Calculations on the reaction SiCl3CH2CHCH2* → SiCl2CH2CHCH2* + Cl* on Si-terminated CoSi2(111) with harmonic transition-state theory on r2SCAN+rVV10//rev-vdW-DF2 (remark: the same calculation in rev-vdW-DF2 missed its lab check on barriers) yield a log10 k_fwd (s⁻¹) at 200 °C of 1.2, a log10 k_fwd (s⁻¹) at 300 °C of 3.2, a log10 k_fwd (s⁻¹) at 400 °C of 4.6, a log10(k_rev/s⁻¹) at 300 °C, per site at unit coverages of -7.5 and a log10 of the reaction probability per incident gas molecule at 300 °C of -8.7. With HSE06 on r2SCAN geometries, we obtain for an O atom (bonded to 2 In and 2 Ga at 1.89 to 2.31 Å) in amorphous InGaZnO₄ (a-InGaZnO₄) (no defects, quench #2) (remark: such values missed their lab check; a learned potential made the glass) a ¹⁷O NMR quadrupolar coupling parameter C_Q of -2.44 MHz. With rev-vdW-DF2//r2SCAN+rVV10, we obtain for tricarbonyl(trimethylenemethane)ruthenium adsorbed on a full inhibitor layer of (dimethylamino)trimethylsilane (bound by SiMe3(NMe2) + H* → SiC3H9* + C2H7N; 2.5 per nm²) on a-HfO₂ (6.7 OH/nm²) (simulation cell cross-section 1.19 nm²) (remark: not checked against measurements; one patch of a glass that a learned potential made) a molecular adsorption energy (negative if bound) of -0.56 eV. Calculations on the CH₃CH(CH)NCH adsorbate on the Al/Co-terminated CoAl(110) facet with rev-vdW-DF2 (remark: this method missed its lab check) yield a formation energy E_f with respect to gaseous CH₄, NH₃ and H₂ of 3.67 eV.